DFT results

HSE06 ΔSCF gives a Si atom (bonded to 4 Si at 2.36 to 2.42 Å; 2.4 Å from the defect's centre; 1.5 Å into the Si from the interface) at a Si vacancy (charge -1; spin moment 1 μB; 0.9 Å into the Si from the interface) in a stack of (111)Si/SiO$_{2}$ structure (remark: atoms' shifts narrowly missed their lab check; one small model of the interface; the mean of any spin-split line; the carrier is trapped on other atoms nearby; the frozen core made Si's shifts 12% too large in test molecules) a core-level Si 2p binding-energy shift (relative to the mean line inside the Si without the defect) of -0.50 eV.